Relaxed structures from a DFT study of adsorbed atomic C on the (111) surface of Rh (Fm-3m); unreconstructed, with the B step (close-packed, with a triangular microfacet), on the vicinal (332) surface with terraces 12.3 Å wide, one C per 8.0 Å of step

They can include metastable forms, forms that only their symmetry keeps from distorting, and reference structures, such as a clean host or a free molecule. Many lattices were held, and may come from another functional.

A slab (1 C and 81 Rh atoms), relaxed in PBEsol with the first 39 atoms held:
82
Lattice="8.0059 0 0 0 12.5169 0 0 0 24.5" pbc="T T F"
Rh 1.334 7.965 5.52
Rh 4.003 7.965 5.52
Rh 6.672 7.965 5.52
Rh 0 10.241 5.922
Rh 2.669 10.241 5.922
Rh 5.337 10.241 5.922
Rh 1.334 0 6.325
Rh 4.003 0 6.325
Rh 6.672 0 6.325
Rh 0 2.276 6.727
Rh 2.669 2.276 6.727
Rh 5.337 2.276 6.727
Rh 1.334 4.552 7.129
Rh 4.003 4.552 7.129
Rh 6.672 4.552 7.129
Rh 0 6.827 7.532
Rh 2.669 6.827 7.532
Rh 5.337 6.827 7.532
Rh 1.334 9.103 7.934
Rh 4.003 9.103 7.934
Rh 6.672 9.103 7.934
Rh 0 11.379 8.336
Rh 2.669 11.379 8.336
Rh 5.337 11.379 8.336
Rh 1.334 1.138 8.738
Rh 4.003 1.138 8.738
Rh 6.672 1.138 8.738
Rh 0 3.414 9.141
Rh 2.669 3.414 9.141
Rh 5.337 3.414 9.141
Rh 1.334 5.69 9.543
Rh 4.003 5.69 9.543
Rh 6.672 5.69 9.543
Rh 0 7.965 9.945
Rh 2.669 7.965 9.945
Rh 5.337 7.965 9.945
Rh 1.334 10.241 10.348
Rh 4.003 10.241 10.348
Rh 6.672 10.241 10.348
Rh 0 12.51 10.741
Rh 2.669 12.514 10.742
Rh 5.336 12.514 10.742
Rh 1.337 2.269 11.15
Rh 4.003 2.285 11.123
Rh 6.668 2.269 11.15
Rh 0 4.529 11.553
Rh 2.666 4.526 11.55
Rh 5.34 4.526 11.55
Rh 4.003 6.783 11.948
Rh 1.335 6.789 11.953
Rh 6.671 6.789 11.953
Rh 2.665 9.084 12.345
Rh 5.341 9.084 12.345
Rh 0 9.086 12.35
Rh 1.329 11.365 12.754
Rh 4.003 11.366 12.756
Rh 6.677 11.365 12.754
Rh 0 1.104 13.131
Rh 2.668 1.112 13.128
Rh 5.338 1.112 13.128
Rh 1.335 3.394 13.539
Rh 4.003 3.402 13.53
Rh 6.671 3.394 13.539
Rh 0 5.712 13.998
Rh 2.673 5.713 13.999
Rh 5.333 5.713 13.999
Rh 1.338 7.956 14.323
Rh 4.003 7.952 14.323
Rh 6.667 7.956 14.323
Rh 2.708 10.201 14.712
Rh 5.298 10.201 14.712
Rh 0 10.126 14.832
Rh 4.003 0.003 15.117
Rh 1.409 0.022 15.234
Rh 6.597 0.022 15.234
Rh 0 2.302 15.516
Rh 2.671 2.263 15.504
Rh 5.335 2.263 15.504
Rh 1.34 4.48 15.856
Rh 4.003 4.474 15.859
Rh 6.666 4.48 15.856
C 0 11.58 16.028

A slab (1 C and 81 Rh atoms), relaxed in PBEsol with the first 39 atoms held:
82
Lattice="8.0059 0 0 0 12.5169 0 0 0 24.5" pbc="T T F"
Rh 1.334 7.965 5.52
Rh 4.003 7.965 5.52
Rh 6.672 7.965 5.52
Rh 0 10.241 5.922
Rh 2.669 10.241 5.922
Rh 5.337 10.241 5.922
Rh 1.334 0 6.325
Rh 4.003 0 6.325
Rh 6.672 0 6.325
Rh 0 2.276 6.727
Rh 2.669 2.276 6.727
Rh 5.337 2.276 6.727
Rh 1.334 4.552 7.129
Rh 4.003 4.552 7.129
Rh 6.672 4.552 7.129
Rh 0 6.827 7.532
Rh 2.669 6.827 7.532
Rh 5.337 6.827 7.532
Rh 1.334 9.103 7.934
Rh 4.003 9.103 7.934
Rh 6.672 9.103 7.934
Rh 0 11.379 8.336
Rh 2.669 11.379 8.336
Rh 5.337 11.379 8.336
Rh 1.334 1.138 8.738
Rh 4.003 1.138 8.738
Rh 6.672 1.138 8.738
Rh 0 3.414 9.141
Rh 2.669 3.414 9.141
Rh 5.337 3.414 9.141
Rh 1.334 5.69 9.543
Rh 4.003 5.69 9.543
Rh 6.672 5.69 9.543
Rh 0 7.965 9.945
Rh 2.669 7.965 9.945
Rh 5.337 7.965 9.945
Rh 1.334 10.241 10.348
Rh 4.003 10.241 10.348
Rh 6.672 10.241 10.348
Rh 0 12.505 10.735
Rh 2.67 12.506 10.737
Rh 5.336 12.506 10.737
Rh 1.335 2.261 11.142
Rh 4.003 2.262 11.144
Rh 6.671 2.261 11.142
Rh 0 4.511 11.522
Rh 2.667 4.526 11.547
Rh 5.339 4.526 11.547
Rh 1.339 6.798 11.944
Rh 6.667 6.798 11.944
Rh 4.003 6.798 11.95
Rh 0 9.078 12.356
Rh 2.663 9.079 12.352
Rh 5.343 9.079 12.352
Rh 1.337 11.357 12.754
Rh 4.003 11.352 12.758
Rh 6.669 11.357 12.754
Rh 0 1.109 13.125
Rh 2.67 1.114 13.129
Rh 5.336 1.114 13.129
Rh 1.334 3.404 13.529
Rh 4.003 3.393 13.532
Rh 6.672 3.404 13.529
Rh 0 5.664 13.954
Rh 2.705 5.698 13.985
Rh 5.301 5.698 13.985
Rh 4.003 7.961 14.326
Rh 1.349 7.951 14.484
Rh 6.657 7.951 14.484
Rh 2.66 10.23 14.719
Rh 5.346 10.23 14.719
Rh 0 10.277 14.729
Rh 1.339 0.012 15.117
Rh 4.003 0.01 15.116
Rh 6.667 0.012 15.117
C 0 6.912 15.421
Rh 0 2.265 15.499
Rh 2.654 2.262 15.507
Rh 5.352 2.262 15.507
Rh 1.339 4.497 15.869
Rh 4.003 4.456 15.86
Rh 6.666 4.497 15.869

A slab (1 C and 81 Rh atoms), relaxed in PBEsol with the first 39 atoms held:
82
Lattice="8.0059 0 0 0 12.5169 0 0 0 24.5" pbc="T T F"
Rh 1.334 7.965 5.52
Rh 4.003 7.965 5.52
Rh 6.672 7.965 5.52
Rh 0 10.241 5.922
Rh 2.669 10.241 5.922
Rh 5.337 10.241 5.922
Rh 1.334 0 6.325
Rh 4.003 0 6.325
Rh 6.672 0 6.325
Rh 0 2.276 6.727
Rh 2.669 2.276 6.727
Rh 5.337 2.276 6.727
Rh 1.334 4.552 7.129
Rh 4.003 4.552 7.129
Rh 6.672 4.552 7.129
Rh 0 6.827 7.532
Rh 2.669 6.827 7.532
Rh 5.337 6.827 7.532
Rh 1.334 9.103 7.934
Rh 4.003 9.103 7.934
Rh 6.672 9.103 7.934
Rh 0 11.379 8.336
Rh 2.669 11.379 8.336
Rh 5.337 11.379 8.336
Rh 1.334 1.138 8.738
Rh 4.003 1.138 8.738
Rh 6.672 1.138 8.738
Rh 0 3.414 9.141
Rh 2.669 3.414 9.141
Rh 5.337 3.414 9.141
Rh 1.334 5.69 9.543
Rh 4.003 5.69 9.543
Rh 6.672 5.69 9.543
Rh 0 7.965 9.945
Rh 2.669 7.965 9.945
Rh 5.337 7.965 9.945
Rh 1.334 10.241 10.348
Rh 4.003 10.241 10.348
Rh 6.672 10.241 10.348
Rh 0 12.503 10.726
Rh 2.668 12.509 10.734
Rh 5.338 12.509 10.734
Rh 1.333 2.264 11.147
Rh 4.003 2.266 11.148
Rh 6.673 2.264 11.147
Rh 0 4.524 11.555
Rh 2.67 4.53 11.559
Rh 5.336 4.53 11.559
Rh 4.003 6.806 11.922
Rh 1.336 6.789 11.957
Rh 6.67 6.789 11.957
Rh 0 9.084 12.346
Rh 2.667 9.081 12.344
Rh 5.339 9.081 12.344
Rh 1.334 11.363 12.745
Rh 4.003 11.356 12.742
Rh 6.672 11.363 12.745
Rh 0 1.124 13.145
Rh 2.666 1.111 13.126
Rh 5.34 1.111 13.126
Rh 1.33 3.406 13.547
Rh 4.003 3.406 13.537
Rh 6.676 3.406 13.547
Rh 0 5.709 13.979
Rh 2.673 5.727 13.991
Rh 5.333 5.727 13.991
Rh 1.335 7.966 14.328
Rh 4.003 7.966 14.325
Rh 6.671 7.966 14.328
Rh 0 10.225 14.711
Rh 2.666 10.225 14.711
Rh 5.34 10.225 14.711
Rh 1.339 12.506 15.112
Rh 4.003 12.491 15.108
Rh 6.666 12.506 15.112
Rh 2.704 2.204 15.5
Rh 5.302 2.204 15.5
Rh 0 2.157 15.627
Rh 4.003 4.443 15.858
Rh 1.43 4.499 15.948
Rh 6.576 4.499 15.948
C 0 3.663 16.813

A slab (1 C and 81 Rh atoms), relaxed in PBEsol with the first 39 atoms held:
82
Lattice="8.0059 0 0 0 12.5169 0 0 0 24.5" pbc="T T F"
Rh 1.334 7.965 5.52
Rh 4.003 7.965 5.52
Rh 6.672 7.965 5.52
Rh 0 10.241 5.922
Rh 2.669 10.241 5.922
Rh 5.337 10.241 5.922
Rh 1.334 0 6.325
Rh 4.003 0 6.325
Rh 6.672 0 6.325
Rh 0 2.276 6.727
Rh 2.669 2.276 6.727
Rh 5.337 2.276 6.727
Rh 1.334 4.552 7.129
Rh 4.003 4.552 7.129
Rh 6.672 4.552 7.129
Rh 0 6.827 7.532
Rh 2.669 6.827 7.532
Rh 5.337 6.827 7.532
Rh 1.334 9.103 7.934
Rh 4.003 9.103 7.934
Rh 6.672 9.103 7.934
Rh 0 11.379 8.336
Rh 2.669 11.379 8.336
Rh 5.337 11.379 8.336
Rh 1.334 1.138 8.738
Rh 4.003 1.138 8.738
Rh 6.672 1.138 8.738
Rh 0 3.414 9.141
Rh 2.669 3.414 9.141
Rh 5.337 3.414 9.141
Rh 1.334 5.69 9.543
Rh 4.003 5.69 9.543
Rh 6.672 5.69 9.543
Rh 0 7.965 9.945
Rh 2.669 7.965 9.945
Rh 5.337 7.965 9.945
Rh 1.334 10.241 10.348
Rh 4.003 10.241 10.348
Rh 6.672 10.241 10.348
Rh 0 12.509 10.733
Rh 2.67 12.51 10.735
Rh 5.336 12.51 10.735
Rh 1.333 2.268 11.139
Rh 4.003 2.267 11.146
Rh 6.673 2.268 11.139
Rh 0 4.522 11.547
Rh 2.667 4.526 11.555
Rh 5.339 4.526 11.555
Rh 4.003 6.794 11.943
Rh 1.333 6.79 11.957
Rh 6.673 6.79 11.957
Rh 2.664 9.085 12.349
Rh 5.342 9.085 12.349
Rh 0 9.084 12.35
Rh 1.333 11.369 12.745
Rh 4.003 11.368 12.741
Rh 6.673 11.369 12.745
Rh 0 1.121 13.129
Rh 2.668 1.116 13.132
Rh 5.338 1.116 13.132
Rh 1.34 3.396 13.544
Rh 4.003 3.392 13.544
Rh 6.666 3.396 13.544
Rh 0 5.75 13.992
Rh 2.702 5.735 13.979
Rh 5.304 5.735 13.979
Rh 1.347 7.997 14.35
Rh 4.003 7.988 14.326
Rh 6.659 7.997 14.35
Rh 0 10.247 14.717
Rh 2.667 10.254 14.714
Rh 5.338 10.254 14.714
Rh 1.329 0.015 15.114
Rh 6.677 0.015 15.114
Rh 4.003 12.495 15.113
Rh 0 2.246 15.502
Rh 2.679 2.231 15.51
Rh 5.327 2.231 15.51
Rh 1.386 4.542 15.913
Rh 4.003 4.464 15.854
Rh 6.62 4.542 15.913
C 0 5.834 15.957

A slab (1 C and 81 Rh atoms), relaxed in PBEsol with the first 39 atoms held:
82
Lattice="8.0059 0 0 0 12.5169 0 0 0 24.5" pbc="T T F"
Rh 1.334 7.965 5.52
Rh 4.003 7.965 5.52
Rh 6.672 7.965 5.52
Rh 0 10.241 5.922
Rh 2.669 10.241 5.922
Rh 5.337 10.241 5.922
Rh 1.334 0 6.325
Rh 4.003 0 6.325
Rh 6.672 0 6.325
Rh 0 2.276 6.727
Rh 2.669 2.276 6.727
Rh 5.337 2.276 6.727
Rh 1.334 4.552 7.129
Rh 4.003 4.552 7.129
Rh 6.672 4.552 7.129
Rh 0 6.827 7.532
Rh 2.669 6.827 7.532
Rh 5.337 6.827 7.532
Rh 1.334 9.103 7.934
Rh 4.003 9.103 7.934
Rh 6.672 9.103 7.934
Rh 0 11.379 8.336
Rh 2.669 11.379 8.336
Rh 5.337 11.379 8.336
Rh 1.334 1.138 8.738
Rh 4.003 1.138 8.738
Rh 6.672 1.138 8.738
Rh 0 3.414 9.141
Rh 2.669 3.414 9.141
Rh 5.337 3.414 9.141
Rh 1.334 5.69 9.543
Rh 4.003 5.69 9.543
Rh 6.672 5.69 9.543
Rh 0 7.965 9.945
Rh 2.669 7.965 9.945
Rh 5.337 7.965 9.945
Rh 1.334 10.241 10.348
Rh 4.003 10.241 10.348
Rh 6.672 10.241 10.348
Rh 2.677 -0.001 10.725
Rh 5.329 -0.001 10.725
Rh 0 12.509 10.738
Rh 1.335 2.268 11.143
Rh 4.003 2.271 11.15
Rh 6.671 2.268 11.143
Rh 2.667 4.525 11.545
Rh 5.338 4.525 11.545
Rh 0 4.531 11.551
Rh 1.334 6.794 11.956
Rh 4.003 6.788 11.952
Rh 6.672 6.794 11.956
Rh 2.666 9.088 12.343
Rh 5.34 9.088 12.343
Rh 0 9.094 12.354
Rh 4.003 11.365 12.747
Rh 1.316 11.35 12.757
Rh 6.69 11.35 12.757
Rh 0 1.106 13.119
Rh 2.667 1.107 13.122
Rh 5.338 1.107 13.122
Rh 1.335 3.401 13.533
Rh 4.003 3.411 13.534
Rh 6.671 3.401 13.533
Rh 0 5.723 14.004
Rh 2.667 5.714 14
Rh 5.339 5.714 14
Rh 1.352 7.96 14.324
Rh 4.003 7.964 14.321
Rh 6.654 7.96 14.324
Rh 2.688 10.23 14.708
Rh 5.318 10.23 14.708
Rh 0 10.191 15.037
Rh 1.339 0.028 15.109
Rh 4.003 0.008 15.104
Rh 6.667 0.028 15.109
Rh 0 2.253 15.495
Rh 2.67 2.252 15.498
Rh 5.336 2.252 15.498
Rh 1.332 4.463 15.854
Rh 4.003 4.462 15.855
Rh 6.674 4.463 15.854
C 0 9.87 16.683

A slab (1 C and 81 Rh atoms), relaxed in PBEsol with the first 39 atoms held:
82
Lattice="8.0059 0 0 0 12.5169 0 0 0 24.5" pbc="T T F"
Rh 1.334 7.965 5.52
Rh 4.003 7.965 5.52
Rh 6.672 7.965 5.52
Rh 0 10.241 5.922
Rh 2.669 10.241 5.922
Rh 5.337 10.241 5.922
Rh 1.334 0 6.325
Rh 4.003 0 6.325
Rh 6.672 0 6.325
Rh 0 2.276 6.727
Rh 2.669 2.276 6.727
Rh 5.337 2.276 6.727
Rh 1.334 4.552 7.129
Rh 4.003 4.552 7.129
Rh 6.672 4.552 7.129
Rh 0 6.827 7.532
Rh 2.669 6.827 7.532
Rh 5.337 6.827 7.532
Rh 1.334 9.103 7.934
Rh 4.003 9.103 7.934
Rh 6.672 9.103 7.934
Rh 0 11.379 8.336
Rh 2.669 11.379 8.336
Rh 5.337 11.379 8.336
Rh 1.334 1.138 8.738
Rh 4.003 1.138 8.738
Rh 6.672 1.138 8.738
Rh 0 3.414 9.141
Rh 2.669 3.414 9.141
Rh 5.337 3.414 9.141
Rh 1.334 5.69 9.543
Rh 4.003 5.69 9.543
Rh 6.672 5.69 9.543
Rh 0 7.965 9.945
Rh 2.669 7.965 9.945
Rh 5.337 7.965 9.945
Rh 1.334 10.241 10.348
Rh 4.003 10.241 10.348
Rh 6.672 10.241 10.348
Rh 2.671 12.507 10.735
Rh 5.337 12.51 10.733
Rh 8.003 12.507 10.735
Rh 1.334 2.257 11.12
Rh 4.003 2.268 11.144
Rh 6.672 2.268 11.144
Rh 2.67 4.527 11.555
Rh 5.337 4.532 11.553
Rh 8.005 4.527 11.555
Rh 1.334 6.787 11.966
Rh 4.007 6.792 11.956
Rh 6.668 6.792 11.956
Rh 0.001 9.082 12.345
Rh 2.668 9.082 12.345
Rh 5.337 9.081 12.346
Rh 4.002 11.361 12.743
Rh 6.673 11.361 12.743
Rh 1.334 11.37 12.752
Rh 0.001 1.121 13.129
Rh 2.667 1.121 13.129
Rh 5.337 1.109 13.124
Rh 1.334 3.403 13.524
Rh 3.999 3.403 13.537
Rh 6.676 3.403 13.537
Rh 0.011 5.707 14.016
Rh 2.658 5.707 14.016
Rh 5.337 5.723 14.01
Rh 1.334 7.97 14.33
Rh 4.006 7.977 14.33
Rh 6.668 7.977 14.33
Rh 0.003 10.233 14.714
Rh 2.666 10.233 14.714
Rh 5.337 10.246 14.714
Rh 1.334 0.015 15.111
Rh 4.007 12.509 15.11
Rh 6.667 12.509 15.11
Rh 5.337 2.234 15.497
Rh 0.005 2.255 15.502
Rh 2.663 2.255 15.502
Rh 4.042 4.448 15.859
Rh 6.632 4.448 15.859
Rh 1.334 4.541 16.038
C 1.334 5.131 17.595

A slab (1 C and 81 Rh atoms), relaxed in PBEsol with the first 39 atoms held:
82
Lattice="8.0059 0 0 0 12.5169 0 0 0 24.5" pbc="T T F"
Rh 1.334 7.965 5.52
Rh 4.003 7.965 5.52
Rh 6.672 7.965 5.52
Rh 0 10.241 5.922
Rh 2.669 10.241 5.922
Rh 5.337 10.241 5.922
Rh 1.334 0 6.325
Rh 4.003 0 6.325
Rh 6.672 0 6.325
Rh 0 2.276 6.727
Rh 2.669 2.276 6.727
Rh 5.337 2.276 6.727
Rh 1.334 4.552 7.129
Rh 4.003 4.552 7.129
Rh 6.672 4.552 7.129
Rh 0 6.827 7.532
Rh 2.669 6.827 7.532
Rh 5.337 6.827 7.532
Rh 1.334 9.103 7.934
Rh 4.003 9.103 7.934
Rh 6.672 9.103 7.934
Rh 0 11.379 8.336
Rh 2.669 11.379 8.336
Rh 5.337 11.379 8.336
Rh 1.334 1.138 8.738
Rh 4.003 1.138 8.738
Rh 6.672 1.138 8.738
Rh 0 3.414 9.141
Rh 2.669 3.414 9.141
Rh 5.337 3.414 9.141
Rh 1.334 5.69 9.543
Rh 4.003 5.69 9.543
Rh 6.672 5.69 9.543
Rh 0 7.965 9.945
Rh 2.669 7.965 9.945
Rh 5.337 7.965 9.945
Rh 1.334 10.241 10.348
Rh 4.003 10.241 10.348
Rh 6.672 10.241 10.348
Rh 2.67 12.509 10.734
Rh 5.337 12.514 10.734
Rh 8.005 12.509 10.734
Rh 1.334 2.269 11.144
Rh 4.005 2.27 11.146
Rh 6.67 2.27 11.146
Rh 0.007 4.526 11.552
Rh 2.661 4.526 11.552
Rh 5.337 4.534 11.559
Rh 1.334 6.807 11.932
Rh 4.004 6.799 11.959
Rh 6.67 6.799 11.959
Rh 0.005 9.082 12.349
Rh 2.664 9.082 12.349
Rh 5.337 9.094 12.341
Rh 1.334 11.369 12.748
Rh 3.998 11.365 12.745
Rh 6.676 11.365 12.745
Rh 2.673 1.112 13.13
Rh 5.337 1.115 13.126
Rh 8.002 1.112 13.13
Rh 1.334 3.377 13.542
Rh 3.999 3.403 13.545
Rh 6.676 3.403 13.545
Rh 2.726 5.699 13.976
Rh 7.948 5.699 13.976
Rh 5.337 5.738 14.055
Rh 4.035 8.012 14.329
Rh 6.639 8.012 14.329
Rh 1.334 8.012 14.444
Rh 0.004 10.247 14.724
Rh 2.664 10.247 14.724
Rh 5.337 10.263 14.717
Rh 1.334 0.013 15.115
Rh 4.008 12.512 15.115
Rh 6.667 12.512 15.115
C 1.334 6.274 15.28
Rh 0.002 2.246 15.504
Rh 2.667 2.246 15.504
Rh 5.337 2.225 15.508
Rh 4.042 4.417 15.898
Rh 6.632 4.417 15.898
Rh 1.334 4.481 15.964

A slab (1 C and 81 Rh atoms), relaxed in PBEsol with the first 39 atoms held:
82
Lattice="8.0059 0 0 0 12.5169 0 0 0 24.5" pbc="T T F"
Rh 1.334 7.965 5.52
Rh 4.003 7.965 5.52
Rh 6.672 7.965 5.52
Rh 0 10.241 5.922
Rh 2.669 10.241 5.922
Rh 5.337 10.241 5.922
Rh 1.334 0 6.325
Rh 4.003 0 6.325
Rh 6.672 0 6.325
Rh 0 2.276 6.727
Rh 2.669 2.276 6.727
Rh 5.337 2.276 6.727
Rh 1.334 4.552 7.129
Rh 4.003 4.552 7.129
Rh 6.672 4.552 7.129
Rh 0 6.827 7.532
Rh 2.669 6.827 7.532
Rh 5.337 6.827 7.532
Rh 1.334 9.103 7.934
Rh 4.003 9.103 7.934
Rh 6.672 9.103 7.934
Rh 0 11.379 8.336
Rh 2.669 11.379 8.336
Rh 5.337 11.379 8.336
Rh 1.334 1.138 8.738
Rh 4.003 1.138 8.738
Rh 6.672 1.138 8.738
Rh 0 3.414 9.141
Rh 2.669 3.414 9.141
Rh 5.337 3.414 9.141
Rh 1.334 5.69 9.543
Rh 4.003 5.69 9.543
Rh 6.672 5.69 9.543
Rh 0 7.965 9.945
Rh 2.669 7.965 9.945
Rh 5.337 7.965 9.945
Rh 1.334 10.241 10.348
Rh 4.003 10.241 10.348
Rh 6.672 10.241 10.348
Rh 5.337 -0.001 10.724
Rh 2.674 12.513 10.735
Rh 8.001 12.513 10.735
Rh 1.334 2.268 11.145
Rh 4.007 2.274 11.144
Rh 6.667 2.274 11.144
Rh 0 4.523 11.547
Rh 2.669 4.523 11.547
Rh 5.337 4.526 11.546
Rh 1.334 6.789 11.951
Rh 4.004 6.789 11.953
Rh 6.67 6.789 11.953
Rh 5.337 9.087 12.35
Rh 0.008 9.086 12.352
Rh 2.661 9.086 12.352
Rh 1.334 11.368 12.729
Rh 3.998 11.365 12.752
Rh 6.676 11.365 12.752
Rh 0.004 1.105 13.131
Rh 2.665 1.105 13.131
Rh 5.337 1.115 13.123
Rh 1.334 3.396 13.535
Rh 4.002 3.404 13.536
Rh 6.673 3.404 13.536
Rh 2.672 5.708 13.995
Rh 5.337 5.711 13.992
Rh 8.002 5.708 13.995
Rh 1.334 7.919 14.312
Rh 4.007 7.945 14.331
Rh 6.667 7.945 14.331
Rh 5.337 10.233 14.732
Rh 2.738 10.187 14.77
Rh 7.936 10.187 14.77
Rh 4.042 0.04 15.111
Rh 6.633 0.04 15.111
Rh 1.334 0.075 15.189
Rh 2.678 2.276 15.517
Rh 5.337 2.272 15.505
Rh 7.996 2.276 15.517
Rh 1.334 4.482 15.855
Rh 4.004 4.486 15.855
Rh 6.67 4.486 15.855
C 1.334 10.824 15.857
